Computed values

According to DFT-PBE, Ga₃AlInAsSb₄ (space group Cm) (remark: doubtful: it includes the strain energy of another functional's geometry) has an energy of mixing from Ga3Al2AsSb4 and Ga3In2AsSb4 in the Cm structure of 1.872 meV/atom.